Compound; System; Theory; Remark; Mean electronic dielectric constant
monoclinic (P21/c) Hf0.75Zr0.25O2 with Ti on 3.12% of the cation sites; stress-free, one quasi-random Hf23Zr8TiO64 cell; r²SCAN+rVV10; not checked against measurements; 4.73